m-HfO2 with 1 N and 1 Si added and 1 O removed (q = +2, structure 845205) | DFT-r2SCAN | energy from the start: -1.47 eV